ωB97M-V//r2SCAN+rVV10 gives BCl3 adsorbed on bare α-Al2O3(0001) (coverage 0.73 per nm², reacted: split into BCl2 (on Al and O) and Cl (on Al), 1 B-Cl bond opened) (remark: not checked against measurements; other products may be lower) a reactive chemisorption energy, gas-phase reference (negative = exothermic) of -2.93 eV.
r2SCAN+rVV10 gives the reaction O-H* + HBpin → O-B(pin)* + H2 (HBpin = pinacolborane) on amorphous SiO2 with 4.1 OH per nm² (1.45 nm² cell) (remark: not checked against measurements; one patch of a glass that a learned potential made; the slab has a lower form) a reaction energy from the separated reactants to the adsorbed products of -1.01 eV, a net reaction energy with reactants and products at infinite separation of -0.94 eV and an energy of desorption of the volatile product of 0.06 eV.
HISS + transition-state theory with a kT/h prefactor predicts that a dangling bond of C3≡Si• type near the SiO$_{2}$ interface with both polar faces of 4H-SiC (model 3) (0.6 Å into the 4H-SiC from interface 1, the Si face, (0001), of 4H-SiC against SiO2, total charge +1, reaction: Si-H + H on an anion → bare Si + H2) (remark: one path at one site in one model; the same calculation in HSE06 missed its lab check) has a decadic logarithm of the ZPVE-corrected rate constant of the reverse reaction in s⁻¹ at 125 °C of 6.2 and a decadic logarithm of the ZPVE-corrected rate constant of the reverse reaction in s⁻¹ at 400 °C of 9.1.
r2SCAN gives Pca2₁ ZrO$_{2}$ with 6.25% Ce on the cation sites (-1% biaxially strained (111) film, disorder represented by a single Zr$_{30}$Ce$_{2}$O$_{64}$ SQS, concerted polarization flip via Pbcm as the oxygens pass between cations from one side of their plane to the other) (remark: not checked against measurements) a ferroelectric switching barrier of 137.7 meV per formula unit, an energy difference between the reversed and initial states at fixed dopant positions of 2.6 meV per formula unit and a ½ΔP on switching, c-axis component of 68.4 μC/cm².